Simulation summary

MnIrBr6 (R-3) by PET-OMat-S (machine-learned potential) => bulk modulus 23 GPa
AgZn2GaS4 (I-42m) by DFT-LDA => bulk modulus 83 GPa
TaOs2In (Fm-3m) by HSE06 hybrid DFT => bulk modulus 277 GPa
SnZrCl6 (R-3) by AM05 => bulk modulus 10 GPa
PbWF6 (R-3) by GGA-PBEsol => bulk modulus 6 GPa
Eu2PdPtGe6 (Amm2) by GGA-PBEsol => bulk modulus 93 GPa
Ce2TeH4 (R-3m) by MACE-MPA-0 (machine-learned potential) => bulk modulus 58 GPa
SrCuBr4 (I4/mcm) by SevenNet-l3i5 (machine-learned potential) => bulk modulus 28 GPa